{"formula": "iPrOH adsorbed on α-quartz SiO2(0001) with 9.7 geminal silanols per nm²", "case": "coverage 0.70 per nm², intact", "xc": "rev-vdW-DF2//r2SCAN+rVV10", "remark": "the same calculation in r2SCAN+rVV10 missed its lab check", "adsorption energy, negative when adsorption is favourable [eV]": -0.71}
{"formula": "CO2/fluorinated m-HfO2(-111) (18.3 F nm⁻²)", "case": "coverage 0.76 per nm², intact", "xc": "HSE06-D3//r2SCAN+rVV10", "remark": "not checked against measurements; the surface is metastable, as it has a lower form", "adsorption energy, negative when adsorption is favourable [eV]": -0.30}
{"formula": "benzaldehyde adsorbed on Si(100)-(2×1), with one OH and one H on each dimer, and every OH on the same side of the row", "case": "coverage 0.85 per nm², intact", "xc": "r2SCAN+rVV10", "remark": "not checked against measurements; at best metastable, as a reacted form is lower in r2SCAN+rVV10", "adsorption energy, negative when adsorption is favourable [eV]": -0.88}
{"formula": "CH3 adsorbed on bare α-Al2O3(0001)", "case": "coverage 0.73 per nm², intact", "xc": "HSE06-D3//r2SCAN+rVV10", "remark": "not checked against measurements", "adsorption energy, negative when adsorption is favourable [eV]": -0.65}